DFT results

Formula; Space group; System; Theory; Remark; Average DOS within approximately ±0.2 eV of the Fermi level [states/eV per atom]
CoNiSi4; R-3m; (11-20) surface, 5.6 Å film; LDA; doubtful; 0.560